First-principles data

* amorphous SiO2 with 4.1 OH/nm², reaction [CO2]H* + RuO4 → [CO2]ORuO2(OH)* at a full inhibitor layer of HCOOH (bound by HCOOH + OH* → CHO2* + H2O; 4.1 per nm²), less one molecule per cell,, surface cell area 1.45 nm², p = 10 Pa: transition-state theory on rev-vdW-DF2//r2SCAN+rVV10 (remark: not checked against measurements; one patch of a glass that a learned potential made; the reference layer relaxed to a lower form; the slab has a lower form; with estimated vibrations) activation energy for reaction out of the adsorbed state from the Arrhenius equation at 250 °C 0.66 eV, log10 of the rate constant from the adsorbed state in s⁻¹ at 250 °C 5.5, log10 of the rate constant of the reverse reaction in s⁻¹ at 250 °C -2.2, log10 of the reaction probability per impingement at T = 250 °C -6.3
* bare W(110), reaction [C2H3O2]* + MoCl5 → Cl* + [C2H3O2]MoCl4* at a full inhibitor layer of acetic acid (bound by AcOH → C2H3O2* + ½ H2; 7.4 per nm²), 1.48 nm² cell, gas at 10 Pa: transition-state theory on rev-vdW-DF2//r2SCAN+rVV10 (remark: not checked against measurements; each molecule is taken to wait as the bound ion; the adsorbed precursor is ionized, so this holds only at about one per cell; with estimated vibrations) activation energy for reaction out of the adsorbed state from the Arrhenius equation at 400 °C 2.98 eV, log10 of the rate constant from the adsorbed state in s⁻¹ at 400 °C -10.9, log10 of the forward rate per site in s⁻¹ at 400 °C, ignoring the reverse reaction -13.9
* β-Si3N4(0001) with 6.0 OH and 6.0 NH per nm², reaction O-H* + butanal → O-(butanal·H)*, 1.50 nm² cell, gas at 10 Pa: transition-state theory on rev-vdW-DF2//r2SCAN+rVV10 (remark: this method missed its lab check on sticking probabilities; an unconfirmed saddle; the slab has a lower form; with estimated vibrations) activation energy for reaction out of the adsorbed state from the Arrhenius equation at 250 °C 0.81 eV, log10 of the rate constant from the adsorbed state in s⁻¹ at 250 °C 3.3, log10 of the rate constant of the reverse reaction in s⁻¹ at 250 °C 5.2, log10 of the forward rate per site in s⁻¹ at 250 °C, ignoring the reverse reaction -3.4
* amorphous Al2O3 with 7.2 OH/nm², reaction O-H* + HfCl4 → O-HfCl3* + HCl at a full inhibitor layer of acetic acid (bound by AcOH + OH* → C2H3O2* + H2O; 5.4 per nm²), less one molecule per cell,, surface cell area 1.11 nm², p = 10 Pa: transition-state theory on rev-vdW-DF2//r2SCAN+rVV10 (remark: not checked against measurements; one patch of a glass that a learned potential made; the reference layer relaxed to a lower form; the slab has a lower form; with estimated vibrations) activation energy for reaction out of the adsorbed state from the Arrhenius equation at 250 °C 1.90 eV, log10 of the rate constant from the adsorbed state in s⁻¹ at 250 °C -5.2, log10 of the reaction probability per impingement at T = 250 °C -9.5
* bare Ru(0001), reaction HfCp(NMe2)3 → C11H22HfN3* + H* (by C-H scission; HfCp(NMe2)3 = (cyclopentadienyl)tris(dimethylamido)hafnium) at a full inhibitor layer of benzaldehyde (bound by benzaldehyde → C7H5O* + ½ H2; 2.5 per nm²), less one molecule per cell,, 1.57 nm² cell, gas at 10 Pa: transition-state theory on optB88-vdW//r2SCAN+rVV10 (remark: not checked against measurements; an unconfirmed saddle; with estimated vibrations) activation energy for reaction out of the adsorbed state from the Arrhenius equation at 250 °C 0.62 eV, log10 of the rate constant from the adsorbed state in s⁻¹ at 250 °C 2.3, log10 of the rate constant of the reverse reaction in s⁻¹ at 250 °C 9.4, log10 of the reaction probability per impingement at T = 250 °C -5.6